Simulation summary

SevenNet-l3i5 (machine-learned potential) run on Li2PtO3 [C2/m] finished: Hill shear modulus = 42.32 GPa, VRH-averaged elastic modulus E = 110.9 GPa, Poisson's ratio (Hill) = 0.310, longitudinal wave velocity of the polycrystalline aggregate = 4.577 km/s, transverse acoustic velocity vT in polycrystalline form = 2.403 km/s, Debye temperature derived from elastic moduli = 375.1 K
GGA-PBEsol run on Ga3Al2N2P3 [I-4m2] finished: Hill shear modulus = 61.70 GPa, VRH-averaged elastic modulus E = 156.6 GPa, elastic modulus C11 = 211.1 GPa, elastic modulus C12 = 50.77 GPa, elastic modulus C13 = 85.90 GPa, elastic modulus C33 = 151.8 GPa
GGA-PBEsol run on InAl3N2P2 [P3m1] finished: Hill shear modulus = 47.93 GPa, VRH-averaged elastic modulus E = 125.7 GPa, elastic modulus C11 = 170.7 GPa, elastic modulus C12 = 77.77 GPa, elastic modulus C13 = 69.74 GPa, elastic modulus C33 = 225.0 GPa
PET-OMAD-S (machine-learned potential) run on MgY3O [Pm-3m] finished: Hill shear modulus = 45.47 GPa, VRH-averaged elastic modulus E = 112.8 GPa, elastic modulus C11 = 115.9 GPa, elastic modulus C12 = 50.35 GPa, elastic modulus C44 = 56.62 GPa, Poisson's ratio (Hill) = 0.240
PET-OMat-S (machine-learned potential) run on LaCu2Ga3 [P6/mmm] finished: Hill shear modulus = 49.48 GPa, VRH-averaged elastic modulus E = 123.7 GPa, elastic modulus C11 = 134.0 GPa, elastic modulus C12 = 45.84 GPa, elastic modulus C13 = 54.62 GPa, elastic modulus C33 = 170.3 GPa
GGA-PBEsol run on SnSi4Ge2C [Cm] finished: Hill shear modulus = 48.74 GPa, VRH-averaged elastic modulus E = 123.9 GPa, highest Γ-point phonon frequency of the simulation cell = 718.8 cm⁻¹, mixing enthalpy with respect to Cm SnSi6C and Cm SnGe6C = 7.156 meV per atom, Poisson's ratio (Hill) = 0.271, HV (empirical estimate) = 7.360 GPa
PET-OMat-S (machine-learned potential) run on Al3BN2P2 [Pm] finished: Hill shear modulus = 74.62 GPa, VRH-averaged elastic modulus E = 187.8 GPa, Poisson's ratio (Hill) = 0.258, longitudinal wave velocity of the polycrystalline aggregate = 9.000 km/s, transverse acoustic velocity vT in polycrystalline form = 5.140 km/s, Debye temperature derived from elastic moduli = 716.8 K
PET-OMat-S (machine-learned potential) run on Mo4SiCN2 [Pmm2] finished: Hill shear modulus = 143.0 GPa, VRH-averaged elastic modulus E = 369.4 GPa, Poisson's ratio (Hill) = 0.291, longitudinal wave velocity of the polycrystalline aggregate = 7.708 km/s, transverse acoustic velocity vT in polycrystalline form = 4.184 km/s, Debye temperature derived from elastic moduli = 616.1 K
GGA-PBEsol run on BaSr3AsSbBr2 [Pm] finished: Hill shear modulus = 14.20 GPa, VRH-averaged elastic modulus E = 36.07 GPa, highest Γ-point phonon frequency of the simulation cell = 153.3 cm⁻¹, mixing enthalpy with respect to P2/m Sr4AsSbBr2 and P2/m Ba4AsSbBr2 = 0.117 meV per atom, Poisson's ratio (Hill) = 0.270, longitudinal wave velocity of the polycrystalline aggregate = 3.171 km/s
rev-vdW-DF2 run on As4Se3 [R-3m] finished: Hill shear modulus = 29.37 GPa, VRH-averaged elastic modulus E = 73.12 GPa, elastic modulus C11 = 113.1 GPa, elastic modulus C12 = 35.22 GPa, elastic modulus C13 = 31.98 GPa, elastic modulus C33 = 47.08 GPa
GGA-PBEsol run on Sr2SH2 [I4/mmm] finished: Hill shear modulus = 23.73 GPa, VRH-averaged elastic modulus E = 61.03 GPa, elastic modulus C11 = 112.4 GPa, elastic modulus C12 = 11.95 GPa, elastic modulus C13 = 22.01 GPa
GFN1-xTB (tight binding) run on Ag8Ga [I4/mmm] finished: Hill shear modulus = 17.30 GPa, VRH-averaged elastic modulus E = 49.02 GPa, elastic modulus C11 = 117.5 GPa, elastic modulus C12 = 81.25 GPa, elastic modulus C13 = 93.02 GPa, elastic modulus C33 = 113.5 GPa
GGA-PBEsol run on VPtGa [F-43m] finished: Hill shear modulus = 59.06 GPa, VRH-averaged elastic modulus E = 159.3 GPa, elastic modulus C11 = 227.9 GPa, elastic modulus C12 = 148.9 GPa, elastic modulus C44 = 77.32 GPa
PET-MAD-S 1.6 (machine-learned potential) run on Hg2Ge2P3As [C2] finished: Hill shear modulus = 34.02 GPa, VRH-averaged elastic modulus E = 87.71 GPa, Poisson's ratio (Hill) = 0.289, longitudinal wave velocity of the polycrystalline aggregate = 4.228 km/s, transverse acoustic velocity vT in polycrystalline form = 2.302 km/s, Debye temperature derived from elastic moduli = 268.5 K
SevenNet-0 (machine-learned potential) run on Cs2NaCdF6 [Fm-3m] finished: Hill shear modulus = 14.67 GPa, VRH-averaged elastic modulus E = 37.98 GPa, Poisson's ratio (Hill) = 0.295, longitudinal wave velocity of the polycrystalline aggregate = 3.374 km/s, transverse acoustic velocity vT in polycrystalline form = 1.821 km/s, Debye temperature derived from elastic moduli = 225.4 K
PET-MAD-S 1.6+D3(BJ) (machine-learned potential) run on Cd3MgSTe3 [P3m1] finished: Hill shear modulus = 10.63 GPa, VRH-averaged elastic modulus E = 29.45 GPa, elastic modulus C11 = 58.88 GPa, elastic modulus C12 = 36.11 GPa, elastic modulus C13 = 30.60 GPa, elastic modulus C33 = 71.27 GPa
PET-OMat-S (machine-learned potential) run on Nb2OsNiSn2 [I-42d] finished: Hill shear modulus = 60.70 GPa, VRH-averaged elastic modulus E = 161.5 GPa, elastic modulus C11 = 248.9 GPa, elastic modulus C12 = 111.9 GPa, elastic modulus C13 = 115.3 GPa, elastic modulus C33 = 244.5 GPa
EAM (force field) run on Zr3CuPtNiAl3 [P-6] finished: Hill shear modulus = 19.67 GPa, VRH-averaged elastic modulus E = 55.75 GPa, elastic modulus C11 = 128.0 GPa, elastic modulus C12 = 94.19 GPa, elastic modulus C13 = 119.2 GPa, elastic modulus C33 = 142.2 GPa
PET-OMat-S+D3(BJ) (machine-learned potential) run on ZrW2O8 [P-3m1] (remark: doubtful: the cell is unstable against strain in DFT) finished: Hill shear modulus = 7.42 GPa, VRH-averaged elastic modulus E = 20.89 GPa, elastic modulus C11 = 96.42 GPa, elastic modulus C12 = 64.96 GPa, elastic modulus C13 = 25.28 GPa, elastic modulus C33 = 25.61 GPa
PET-OMat-S (machine-learned potential) run on YIn3GaN5 [R3m] finished: Hill shear modulus = 45.56 GPa, VRH-averaged elastic modulus E = 121.3 GPa, elastic modulus C11 = 199.0 GPa, elastic modulus C12 = 83.83 GPa, elastic modulus C13 = 68.58 GPa, elastic modulus C33 = 237.5 GPa
PET-OMat-S (machine-learned potential) run on Rb2CsTeH [P4/mmm] finished: Hill shear modulus = 8.80 GPa, VRH-averaged elastic modulus E = 21.24 GPa, elastic modulus C11 = 25.87 GPa, elastic modulus C12 = 7.76 GPa, elastic modulus C13 = 2.62 GPa, elastic modulus C33 = 30.66 GPa
PET-MAD-S 1.6 (machine-learned potential) run on KAlS2 [I-4m2] finished: Hill shear modulus = 25.01 GPa, VRH-averaged elastic modulus E = 62.91 GPa, elastic modulus C11 = 114.0 GPa, elastic modulus C12 = 1.47 GPa, elastic modulus C13 = 21.53 GPa, elastic modulus C33 = 74.49 GPa
HSE run on Si4GeSn3 [P2] finished: Hill shear modulus = 45.44 GPa, VRH-averaged elastic modulus E = 111.7 GPa, Poisson's ratio (Hill) = 0.229, HV (empirical estimate) = 6.861 GPa, longitudinal wave velocity of the polycrystalline aggregate = 5.412 km/s, transverse acoustic velocity vT in polycrystalline form = 3.208 km/s
GGA-PBEsol run on Na2LiRhH6 [Fm-3m] finished: Hill shear modulus = 33.82 GPa, VRH-averaged elastic modulus E = 80.17 GPa, elastic modulus C11 = 81.94 GPa, elastic modulus C12 = 22.74 GPa, elastic modulus C44 = 36.96 GPa, Poisson's ratio (Hill) = 0.185